Computed values

formula & system & method & result \\
\hline
gaseous SiHClBr & name: bromochlorosilyl radical & ωB97M-V//ωB97X-D3(BJ) & weight of Si-centered 3p orbitals in the vertical-ionization hole orbital 44 %; weight of Si-centered 3s orbitals in the vertical-ionization hole orbital 17 %; weight of Br-centered 4p orbitals in the vertical-ionization hole orbital 16 %; weight of Cl-centered 3p orbitals in the vertical-ionization hole orbital 12 %; weight of H-centered 1s orbitals in the vertical-ionization hole orbital 6 %; hole-orbital weight outside the occupied free-atom shells (vertical ionization) 4 % \\
gaseous SiEtF & name: ethylfluorosilicon & ωB97M-V//ωB97X-D3(BJ) & weight of Si-centered 3p orbitals in the vertical-ionization hole orbital 37 %; weight of C-centered 2p orbitals in the vertical-ionization hole orbital 23 %; weight of Si-centered 3s orbitals in the vertical-ionization hole orbital 23 %; weight of F-centered 2p orbitals in the vertical-ionization hole orbital 6 %; weight of H-centered 1s orbitals in the vertical-ionization hole orbital 6 %; hole-orbital weight outside the occupied free-atom shells (vertical ionization) 4 % \\
gaseous SiH2(nPr) & name: dihydrido(propyl)silicon & ωB97M-V//ωB97X-D3(BJ) & weight of Si-centered 3p orbitals in the vertical-ionization hole orbital 76 %; weight of Si-centered 3s orbitals in the vertical-ionization hole orbital 8 %; weight of C-centered 2p orbitals in the vertical-ionization hole orbital 7 %; weight of H-centered 1s orbitals in the vertical-ionization hole orbital 5 %; √⟨r²⟩ of the orbital emptied upon vertical ionization 1.7 angstrom \\
gaseous Ti(SiH3)(OMe)3 & name: trimethoxo(silyl)titanium & ωB97M-V//ωB97X-D3(BJ) & weight of Si-centered 3p orbitals in the vertical-ionization hole orbital 50 %; weight of Ti-centered 3d orbitals in the vertical-ionization hole orbital 26 %; weight of H-centered 1s orbitals in the vertical-ionization hole orbital 9 %; weight of Ti-centered 4s orbitals in the vertical-ionization hole orbital 7 %; hole-orbital weight outside the occupied free-atom shells (vertical ionization) 5 %; √⟨r²⟩ of the orbital emptied upon vertical ionization 1.6 angstrom \\
gaseous SiH2(SMe) & name: dihydrido(methanethiolato)silicon & ωB97M-V//ωB97X-D3(BJ) & weight of Si-centered 3p orbitals in the vertical-ionization hole orbital 55 %; weight of S-centered 3p orbitals in the vertical-ionization hole orbital 24 %; weight of Si-centered 3s orbitals in the vertical-ionization hole orbital 11 %; weight of H-centered 1s orbitals in the vertical-ionization hole orbital 8 %; √⟨r²⟩ of the orbital emptied upon vertical ionization 1.8 angstrom \\
gaseous SiH2(OH) & name: dihydrido(hydroxo)silicon & ωB97M-V//ωB97X-D3(BJ) & weight of Si-centered 3p orbitals in the vertical-ionization hole orbital 61 %; weight of Si-centered 3s orbitals in the vertical-ionization hole orbital 14 %; weight of O-centered 2p orbitals in the vertical-ionization hole orbital 12 %; weight of H-centered 1s orbitals in the vertical-ionization hole orbital 9 %; hole-orbital weight outside the occupied free-atom shells (vertical ionization) 4 %; √⟨r²⟩ of the orbital emptied upon vertical ionization 1.6 angstrom \\
gaseous SiH(OMe) & name: hydrido(methoxo)silicon & ωB97M-V//ωB97X-D3(BJ) & weight of Si-centered 3p orbitals in the vertical-ionization hole orbital 48 %; weight of Si-centered 3s orbitals in the vertical-ionization hole orbital 25 %; weight of H-centered 1s orbitals in the vertical-ionization hole orbital 19 %; √⟨r²⟩ of the orbital emptied upon vertical ionization 1.6 angstrom \\
gaseous GeMe3(SiH3) & name: trimethyl(silyl)germane & ωB97M-V//ωB97X-D3(BJ) & weight of Si-centered 3p orbitals in the vertical-ionization hole orbital 35 %; weight of Ge-centered 4p orbitals in the vertical-ionization hole orbital 27 %; weight of C-centered 2p orbitals in the vertical-ionization hole orbital 17 %; weight of H-centered 1s orbitals in the vertical-ionization hole orbital 15 %; √⟨r²⟩ of the orbital emptied upon vertical ionization 2.0 angstrom \\
gaseous SiMe2(tBu) & name: (tert-butyl)dimethylsilicon & ωB97M-V//ωB97X-D3(BJ) & weight of Si-centered 3p orbitals in the vertical-ionization hole orbital 67 %; weight of C-centered 2p orbitals in the vertical-ionization hole orbital 10 %; weight of Si-centered 3s orbitals in the vertical-ionization hole orbital 10 %; weight of H-centered 1s orbitals in the vertical-ionization hole orbital 8 %; √⟨r²⟩ of the orbital emptied upon vertical ionization 1.8 angstrom \\
gaseous Si(NMe2)2(OH) & name: bis(dimethylamido)(hydroxo)silicon & ωB97M-V//ωB97X-D3(BJ) & weight of Si-centered 3p orbitals in the vertical-ionization hole orbital 36 %; weight of Si-centered 3s orbitals in the vertical-ionization hole orbital 20 %; weight of N-centered 2p orbitals in the vertical-ionization hole orbital 19 %; weight of O-centered 2p orbitals in the vertical-ionization hole orbital 8 %; weight of H-centered 1s orbitals in the vertical-ionization hole orbital 4 %; weight of C-centered 2p orbitals in the vertical-ionization hole orbital 4 % \\
gaseous SiH(NiPr2) & name: (diisopropylamido)hydridosilicon & ωB97M-V//ωB97X-D3(BJ) & weight of Si-centered 3p orbitals in the vertical-ionization hole orbital 52 %; weight of Si-centered 3s orbitals in the vertical-ionization hole orbital 27 %; weight of H-centered 1s orbitals in the vertical-ionization hole orbital 14 %; √⟨r²⟩ of the orbital emptied upon vertical ionization 1.6 angstrom \\
gaseous SiMeF & name: fluoro(methyl)silicon & ωB97M-V//ωB97X-D3(BJ) & weight of Si-centered 3p orbitals in the vertical-ionization hole orbital 36 %; weight of Si-centered 3s orbitals in the vertical-ionization hole orbital 28 %; weight of C-centered 2p orbitals in the vertical-ionization hole orbital 18 %; weight of F-centered 2p orbitals in the vertical-ionization hole orbital 7 %; hole-orbital weight outside the occupied free-atom shells (vertical ionization) 4 %; √⟨r²⟩ of the orbital emptied upon vertical ionization 1.7 angstrom \\
gaseous SiH2(OtBu) & name: (tert-butoxo)dihydridosilicon & ωB97M-V//ωB97X-D3(BJ) & weight of Si-centered 3p orbitals in the vertical-ionization hole orbital 58 %; weight of O-centered 2p orbitals in the vertical-ionization hole orbital 14 %; weight of Si-centered 3s orbitals in the vertical-ionization hole orbital 13 %; weight of H-centered 1s orbitals in the vertical-ionization hole orbital 10 %; √⟨r²⟩ of the orbital emptied upon vertical ionization 1.7 angstrom \\
gaseous SiH2(NEtMe) & name: (ethylmethylamido)dihydridosilicon & ωB97M-V//ωB97X-D3(BJ) & weight of Si-centered 3p orbitals in the vertical-ionization hole orbital 52 %; weight of N-centered 2p orbitals in the vertical-ionization hole orbital 22 %; weight of Si-centered 3s orbitals in the vertical-ionization hole orbital 11 %; weight of H-centered 1s orbitals in the vertical-ionization hole orbital 11 %; √⟨r²⟩ of the orbital emptied upon vertical ionization 1.8 angstrom \\
gaseous SiH2(PMe3) & name: dihydrido(trimethylphosphine)silicon & ωB97M-V//ωB97X-D3(BJ) & weight of Si-centered 3p orbitals in the vertical-ionization hole orbital 62 %; weight of Si-centered 3s orbitals in the vertical-ionization hole orbital 23 %; weight of H-centered 1s orbitals in the vertical-ionization hole orbital 7 %; √⟨r²⟩ of the orbital emptied upon vertical ionization 1.8 angstrom \\
gaseous SiH2(nBu) & name: butyldihydridosilicon & ωB97M-V//ωB97X-D3(BJ) & weight of Si-centered 3p orbitals in the vertical-ionization hole orbital 74 %; weight of Si-centered 3s orbitals in the vertical-ionization hole orbital 9 %; weight of H-centered 1s orbitals in the vertical-ionization hole orbital 9 %; weight of C-centered 2p orbitals in the vertical-ionization hole orbital 5 %; √⟨r²⟩ of the orbital emptied upon vertical ionization 1.7 angstrom \\